Computed values

formula & case & theory & Bader atomic charge of La [e] & combined Bader charge of the ligands [e] & outward relaxation of the La atom [Å] & d$_{min}$(La–surface) [Å] & residual coordination number of the La atom to the surface \\
\hline
LaF3(0001) & top La atom (originally bonded to 9 F) carrying 3 HCOO (the surface has 3 F fewer), 1.33 nm² cell & r²SCAN+rVV10 & 2.38 & -2.34 & 0.04 & 2.42 & 7 \\